Computed values

At the rev-vdW-DF2 level, the reaction Si2Cl6* → 2 SiCl3* on Si-terminated IrSi(011) (axes b < a < c) precovered with 19.1 Ir per nm² (1.57 nm² cell) (remark: DFT didn't follow the whole path; the saddle is mainly another motion than the bond's breaking) shows a TS bond distance of the cleaving Si–Si bond of 2.44 angstrom, an imaginary frequency of the transition state (magnitude, rigid slab) of 54 1/cm, a net Bader charge on the adsorbate in the activated complex of -0.05 e and a ZPVE correction to the forward barrier height of -0.02 eV.
At the rev-vdW-DF2 level, the reaction Si3H8* → SiH3SiH2* + SiH3* on Ru/Si-terminated CsCl-type RuSi(110) precovered with 6.2 CO per nm² (0.97 nm² cell) (remark: the barrier may be too high, as the path starts above the reactants' lowest state; the saddle has no imaginary mode on a rigid slab; the surface itself rearranges) shows a TS bond distance of the cleaving Si–Si bond of 2.64 angstrom, a net Bader charge on the adsorbate in the activated complex of 0.27 e and a ZPVE correction to the forward barrier height of 0.01 eV.
At the rev-vdW-DF2 level, the reaction Si2H6* → 2 SiH3* on Si-terminated CoSi2(111) precovered with 2.7 (Cp) per nm² (1.49 nm² cell) (remark: the barrier may be far too high, as the path may not begin at the reactant's lowest pose; the layer rearranges into a higher form than its reference, and a lower one may exist; the search may have missed a lower arrangement of the layer) shows a TS bond distance of the cleaving Si–Si bond of 2.56 angstrom, an imaginary frequency of the transition state (magnitude, rigid slab) of 267 1/cm, a net Bader charge on the adsorbate in the activated complex of -0.05 e and a ZPVE correction to the forward barrier height of -0.02 eV.
At the rev-vdW-DF2 level, Si₃H₈* → SiH₃SiH₂* + SiH₃* on F-precovered, Si-terminated Mo₃Si(110) (14.8 F/nm²) (1.35 nm² cell) (remark: the layer has a lower arrangement that the search missed; the surface itself rearranges; counts from the reactant's rearranged layer; the top may be too high, as its layer is in a higher form than the reactant's; may include a further rebuilding of the surface; the barrier may be too low, as DFT didn't follow the whole path; an earlier saddle may be higher) shows a TS bond distance of the cleaving Si–Si bond of 3.36 angstrom, an imaginary frequency of the transition state (magnitude, rigid slab) of 125 1/cm, a net Bader charge on the adsorbate in the activated complex of 0.29 e and a ZPVE correction to the forward barrier height of 0.03 eV.